Sr2Sc2InGa (space group Imma)
functional: HSEsol
volume: 30 Å³/atom